r2SCAN predicts that Ca3Al2Si3O12 (space group Ia-3d, no. 230) has a ⟨V_Bader⟩(Ca) of 10.8 Å³, a ⟨V_Bader⟩(Al) of 3.2 Å³, a ⟨V_Bader⟩(Si) of 2.8 Å³ and a ⟨V_Bader⟩(O) of 13.4 Å³. r2SCAN gives VGaAl (space group Cmmm, no. 65) an imaginary dielectric function ε2 (interband only) at 3 eV of 22 and an imaginary dielectric function ε2 (interband only) at 5 eV of 17. r2SCAN predicts that Ba6Mg15In8 (space group Fm-3m, no. 225) has a ⟨V_Bader⟩(Ba) of 34.6 Å³, a ⟨V_Bader⟩(Mg) of 19.8 Å³ and a ⟨V_Bader⟩(In) of 47.9 Å³. r2SCAN+rVV10 gives SmBr3 (space group Cmcm, no. 63) an elastic tensor component C11 of 75.9 GPa, an elastic tensor component C12 of 14.6 GPa, an elastic tensor component C13 of 28.4 GPa, an elastic tensor component C22 of 26.3 GPa, an elastic tensor component C23 of 9.2 GPa and an elastic tensor component C33 of 71.1 GPa. r2SCAN with spin–orbit coupling gives Al2AsP (space group I-42d, no. 122) a SO split-off energy of 0.18 eV, a valence-band spin splitting Δv of 0.00 meV and a spin splitting of the conduction band of 0.00 meV. r2SCAN shifted to the HSE06 gap gives CaMgSn (space group P4/nmm, no. 129) a zero-frequency electronic refractive index of 4.14, a high-frequency dielectric constant of 17.1, a n at 589 nm of 5.64, an optical birefringence (λ → ∞) of 0.162, a Δn(589 nm) of 1.413 and a threshold energy for direct absorption of 1 per micrometer of 0.51 eV. r2SCAN predicts that BiPaV2O8 (space group I-4m2, no. 119) has a theoretical Eg of 0.00 eV. r2SCAN gives Li2SrGeSe4 (space group I-42m) an EFG Vzz (Li) of 0.176 ×10²¹ V/m², an asymmetry parameter of the electric field gradient at Li of 0.00, a Li quadrupolar coupling magnitude of 0.171 MHz, a highest NQR transition frequency for Li of 0.085 MHz, an EFG Vzz (Sr) of -0.95 ×10²¹ V/m² and an asymmetry parameter of the electric field gradient at Sr of 0.00. r2SCAN gives AcGeF7 (space group P2_1/m, no. 11) an E_form of -3.52 eV/atom. r2SCAN+rVV10 gives AuSn5Sb4 (space group I4/mmm) an elastic tensor component C11 of 98.7 GPa, an elastic tensor component C12 of 61.3 GPa, an elastic tensor component C13 of 28.5 GPa, an elastic tensor component C33 of 134 GPa, an elastic tensor component C44 of 10.7 GPa and an elastic tensor component C66 of 59.6 GPa. r2SCAN gives Cr2NiB2 (space group P4/mbm, no. 127) a N_3d(EF) of Cr in states/(eV·Cr atom) of 1.11, a N_3d(EF) of Ni in states/(eV·Ni atom) of 0.62 and a N_2p(EF) of B in states/(eV·B atom) of 0.17. r2SCAN predicts that Ca3Cu2Al4 (space group C2/m, no. 12) has an elastic tensor component C44 of 34.6 GPa, an elastic tensor component C55 of 16.6 GPa, an elastic tensor component C66 of 28.7 GPa, an elastic tensor component C15 of 12.2 GPa, an elastic tensor component C25 of -13.3 GPa and an elastic tensor component C35 of 0.4 GPa.